Calculated properties

the reaction TiH(CH3)Cl2* + H* → Ti(CH3)Cl2* + H2* on Al-terminated Al3Ti(110) by rev-vdW-DF2 (remark: the saddle is only one stage's, and another may be higher; DFT didn't follow the whole path) -> d(Ti–H) at the transition state for the bond being cleaved 1.75 angstrom, length of the forming H-H bond at the TS 1.20 angstrom, imaginary frequency of the transition state (magnitude, rigid slab) 654 cm⁻¹, net adsorbate charge at the transition state from Bader analysis -1.69 e, ZPE(TS) − ZPE(reactant state) -0.05 eV